clean Mo(110), reaction SiMe2(nOct)(NMe2) → SiMe2(nOct)* + NMe2* (SiMe2(nOct)(NMe2) = (dimethylamino)dimethyl(octyl)silane), 1.54 nm² cell by r²SCAN+rVV10 (remark: crowded by its periodic images) -> Si-N distance at the transition state (a bond that the reaction breaks) 2.17 Å, lower bound on the transition state's imaginary frequency 93 cm-1
bare W(110), reaction SiH2(NEt2)2 → SiH2(NEt2)* + NEt2* (SiH2(NEt2)2 = bis(diethylamino)silane), 1.13 nm² cell by r²SCAN+rVV10 (remark: crowded by its periodic images) -> Si-N distance at the transition state (a bond that the reaction breaks) 2.49 Å, lower bound on the transition state's imaginary frequency 154 cm-1